Computed values

Task: estimate the SOGGA11 result for layered LiMoO$_2$ [R$\bar{3}$m].
Answer: atomic volume 9 A^3/atom

Q: What does PET-MAD-S 1.6 (machine-learned potential) give for BaCa3SbTe2Cl [Immm]?
A: The B$_0$ is 32 GPa.

Q: What does LDA+U give for Li2 N2 Ti1 [P$\bar{3}$m1] (+1.2% strain applied along the [1$\bar{1}$00] axis)?
A: The ε$_s$ is 48.

Q: What does WC give for Li2 Lu1 Se4 Y1 [P2/m]?
A: The formation enthalpy is -1.7 eV atom⁻¹.

Q: What does HSEsol give for Ge [R-3m] (remark: doubtful)?
A: The calculated E$_g$ is 0.0 eV.

Q: What does CHGNet 0.3.0 (machine-learned potential) give for As2 Eu1 Mg2 [P$\bar{3}$m1] (-1% equibiaxial strain in (0001))?
A: The atomic volume is 24 A^3/atom.

Task: estimate the r2SCAN result for Hg4 Mg1 S1 Te4 [I$\bar{4}$m2] (remark: doubtful: the gap is so narrow that the bands may be crossed or inverted).
Answer: calculated E$_g$ 0.1 eV

Q: What does r2SCAN+SOC give for ordered In$_{0.75}$Al$_{0.25}$P [Pm]?
A: The atomic volume is 24 A^3/atom.